Computed values

When a free-standing ZrO2 slab (parent phase: polar orthorhombic Pca21, orientation: (101), cation layers: 8) (polar axis c, with 2 H2O taken up on each face per 37 Å² cell) is calculated with r²SCAN on r²SCAN+rVV10 geometries (remark: not checked against measurements; it may have no barrier to the lower form; sensitive to the arrangement of H; only metastable), the difference in vacuum energy level, positively poled face minus negatively poled face is -1.95 eV.
When LaRhIn (space group P-62m, no. 189) (r2SCAN structure) is calculated with HSE06 + Boltzmann transport with a constant mean free path (remark: the same calculation in r2SCAN missed its lab check), the Hall carrier density at 295 K from the absolute value of the average Hall coefficient is 6.07 ×10²² cm⁻³ and the Hall mobility μH at 295 K per nanometer of mean free path is 0.573 cm²/Vs.
We ran r2SCAN on V_N defect in the interface region of Al2O3 on GaN(0001) (1.5 Å into the GaN from interface 1, the Ga face, (0001), of GaN against Al2O3) (remark: one site in one model; one charge is only metastable; the same calculation in HSE06 missed its lab check) and found that its trap energy ET − EV for the -1/-2 transition, with respect to the GaN valence band is 3.42 eV, its trap energy ET − EV for the -1/-3 transition, with respect to the GaN valence band is 3.46 eV and its trap energy ET − EV for the -2/-3 transition, with respect to the GaN valence band is 3.51 eV.
When the reaction Si-N + H2O → Si-OH + H-N of one molecule with one Si-N bond in amorphous Si40O40N18C10H14 cell representing SiOCN with 11 at.% H (at one 1.75 Å bond picked for a low product, with the attacked Si bonded to 2 O and 2 N, and the leaving N to 3 Si at angles of 125° and 126° to the bond) is calculated with PBE0-D3(BJ) on r²SCAN+rVV10 geometries (remark: the glass is a bond-switching model), the computed Eg (Γ point, unreacted cell without the molecule) is 6.04 eV, the computed reactant-state energy gap of the cell at the Gamma point (molecule alongside) is 6.07 eV, the computed gamma-point energy gap of the simulation cell at the TS geometry is 6.15 eV and the computed Γ-point band gap of the product supercell is 6.00 eV.